Calculated properties

## VWMo in Amm2
r2SCAN results
interband ε2 (3 eV): 21
interband ε2 (5 eV): 20

## ScMgRh₄Ga₂ in P4/mmm, tetragonal
r2SCAN results
mean Bader basin volume (Sc): 9.1 Å³
mean Bader basin volume (Mg): 4.9 Å³
mean Bader basin volume (Rh): 18.9 Å³
mean Bader basin volume (Ga): 12.5 Å³

## La₄Mg in R3̄m, rhombohedral
r2SCAN results
field gradient Vzz (Mg): -0.13 ×10²¹ V/m²
field gradient's asymmetry (Mg): 0.00
quadrupole coupling size (Mg): 0.630 MHz
highest NQR line (Mg): 0.189 MHz

## Sc5Cu4Ga in P4/mmm
r2SCAN results
wavelength (dip in reflectance): 460 nm
reflectance (dip in reflectance): 35 %